Computed values

Compound  Symmetry  Case  Method  Remark  Distance from the F atom to its nearest neighbour, W (charge +3) [Å]
WO3  P21/c  interstitial fluorine (F(i))  r2SCAN  the guest may have taken a host atom's site  2.06